DFT results

MoTe2, two-dimensional crystal, biaxially strained in plane by +1% | rev-vdW-DF2 | hole mass (harmonic mean over directions) 0.667 m_e | energy relative to the unstrained cell 2.187 meV/atom | mean in-plane stress, positive in tension 1.033 N/m
GeS, two-dimensional crystal, uniaxially strained by +1.5% along a shortest lattice vector | PBE+D3 | computed band gap 1.8 eV
Mg4HfSiO8 in C2/m, -1% uniaxial strain along [010] | PET-OMAD-S (machine-learned potential) | energy relative to the unstrained cell 0.535 meV/atom | uniaxial stress, positive in tension -1.611 GPa
In2GaAlN4 in Cm | PBE | mean electron mass 0.10 electron masses
Bi2InGaO6 in P-6m2 | r²SCAN | hole mass (harmonic mean over directions) 1.311 m_e
tetragonal TaNi2 in I4/mmm, no. 139, +1.5% biaxial strain parallel to (100) | MACE-MPA-0 (machine-learned potential) | lowest optical phonon at the zone centre (negative if imaginary) 137.6 cm⁻¹
fluorite-type CoSi2 in Fm-3m | PBEsol (remark: without LO-TO splitting) | top optical phonon 345 cm⁻¹
L12 PtCu3 | r2SCAN+rVV10 (remark: doubtful) | mean Fermi velocity 6.351 10⁵ m/s
tetragonal Al2AsBi in P-4m2, no. 115 | SevenNet-0+D3(BJ) (machine-learned potential) | energy of formation -0.1 eV per atom
tetragonal ordered W0.75Mo0.25O3 in P4/mmm, no. 123, -1% biaxial strain parallel to (001) | PBEsol | volume 13 Å³ per atom
VAlSe3 in R32 | PBE (remark: doubtful: it includes the strain energy of another functional's geometry) | energy of formation -0.7 eV per atom
VSeTe, two-dimensional crystal, biaxially strained in plane by +1% | r²SCAN | ionization potential 5.5 eV
monoclinic HfZr5N6 in Cm, no. 8 | PET-MAD-S 1.6 (machine-learned potential) | volume 12 Å³ per atom
1T-PtSe2 in P-3m1, -3% biaxial strain in the (0001) plane | MS2 | density of states within about 0.2 eV of the Fermi level 0.176 states/eV per atom | mean Fermi velocity 4.134 10⁵ m/s
Ge4C in C2/m | AM05 (remark: doubtful: it includes the strain energy of another functional's geometry) | energy of formation 0.4 eV per atom
GeSi5N8 in I-4, +1% biaxial strain in the (110) plane | PET-OMAD-S+D3(BJ) (machine-learned potential) | energy relative to the unstrained cell 3.160 meV/atom | mean in-plane stress, positive in tension 5.142 GPa
gamma-TiCu in P4/nmm | LDA | density of states within about 0.2 eV of the Fermi level 0.575 states/eV per atom | mean Fermi velocity 4.040 10⁵ m/s
hexagonal SnZnSSe in P-6m2, no. 187, at 4 gigapascals | revTPSS (remark: doubtful: the gap is so narrow that the bands may be crossed or inverted) | computed band gap 0.1 eV
K2NaV6O13 in C2/m | r²SCAN | net moment 0.0 μB per atom
cubic HfO2 in Fm-3m, no. 225 | MACE-MPA-0 (machine-learned potential) | energy relative to the P42/nmc structure 26.18 meV/atom
trigonal TaVS2Se2 in P3m1, no. 156 | LDA (remark: doubtful: it includes the strain energy of another functional's geometry) | energy of formation -1.0 eV per atom
rhombohedral Li2Mg2CO in R3m, no. 160, at 3 gigapascals | MACE-MPA-0+D3(BJ) (machine-learned potential) | volume 11 Å³ per atom
tetragonal BaSrHf2O6 in P4/mmm, no. 123, uniaxially strained by -1% along [001] | SCAN (remark: doubtful) | hole mass (harmonic mean over directions) 1.255 m_e
FePt4Co3 in P-4m2, +1.5% biaxial strain in the (001) plane | PBEsol | strain normal to the (001) plane -1.761 %